compound, space group, case, theory, result
NbS₂, -, 2D sheet, revPBE, DOS near EF (about ±0.2 eV) 0.909 states/eV per atom
InGaAl₄Sb₆, P3m1, +0.8% (0001) biaxial strain, GGA-PBE, a-axis length 4.488 Å; unit cell dimension c 21.70 Å; density ρ 4.488 g/cc; average nearest-neighbor distance 2.708 Å; d_min(Sb–first shell) 2.685 Å; distance from Sb to its farthest first-shell neighbor 2.860 Å
Cd₂HfGeO₆, R3, -, LDA, hole effective mass (harmonic mean over directions) 1.230 m0
Ge₂SbInS₅, P3m1, -, HSE06@PBE, theoretical min. direct gap 1.207 eV
Al₄TeSeS₂, P3m1, +0.75% uniaxial strain parallel to [11̄00], PBE+D3(BJ), V/N 24.3 Å^3/atom
CdZn₂P₂, P4̄2m, under 5 GPa, PET-OMat-S (machine-learned potential), V/N 19.3 Å^3/atom
TaWSe2Te2, P-6m2, -, LDA, DOS near EF (about ±0.2 eV) 0.827 states/eV per atom
B11 TiCu, -, -, LAK, DOS near EF (about ±0.2 eV) 0.544 states/eV per atom; Fermi-surface average of vF 3.988 10⁵ m/s